{"compound": "BiSb3S3Te3", "system": "2D sheet, ε_biax = +6% in plane", "method": "LAK", "calculated minimum direct band gap [eV]": 1.076}
{"compound": "HfGeSi4N8", "space_group": "I-4", "system": "+1% uniaxial strain along [001]", "method": "DFT (PBEsol)", "calculated minimum direct band gap [eV]": 2.521}
{"compound": "H", "space_group": "I4/mmm, #139", "system": "+2.4% [001] uniaxial strain", "observed": "unstrained H2 (solid, P63/mmc): band gap = 15.0 eV (solid molecular hydrogen)", "method": "GW (G0W0@LDA)", "calculated minimum direct band gap [eV]": 15.21}
{"compound": "Ge4SSe3", "space_group": "Pm, #6", "system": "-2.4% equibiaxial strain in (001)", "method": "DFT-LDA", "calculated minimum direct band gap [eV]": 0.554}
{"compound": "HfGe2SiO8", "space_group": "Pmm2, #25", "system": "cell parameters taken from HfGe2TiO8", "method": "DFT (PBE)", "calculated minimum direct band gap [eV]": 1.969}
{"compound": "InAlPSb", "space_group": "Pmm2, #25", "system": "+2% equibiaxial strain in (001)", "method": "r2SCAN meta-GGA", "calculated minimum direct band gap [eV]": 0.638}
{"compound": "HfZrS2Se2", "system": "2D sheet, ε_biax = +0.75% in plane", "method": "PBE0@PBE", "calculated minimum direct band gap [eV]": 2.454}
{"compound": "K2Au2I3Br3", "space_group": "Fmm2", "method": "DFT (PBE)", "calculated minimum direct band gap [eV]": 0.546}
{"compound": "Hg2ZnTe3", "space_group": "C2", "system": "-1% biaxial strain in the (001) plane", "method": "PBE0@PBE", "calculated minimum direct band gap [eV]": 1.922}
{"compound": "CuBiS2", "space_group": "R-3m, #166", "observed": "CuBiS2 (Pnma): band gap = 1.65 eV", "method": "r2SCAN meta-GGA", "calculated minimum direct band gap [eV]": 1.225}
{"compound": "ZnGeO2", "space_group": "Cmc21, #36", "system": "at 1.5 GPa", "method": "mBJ", "calculated minimum direct band gap [eV]": 3.261}
{"compound": "pyrite-type MgTe2", "system": "-1.5% equibiaxial strain in (111)", "method": "DFT (PBE)", "calculated minimum direct band gap [eV]": 1.093}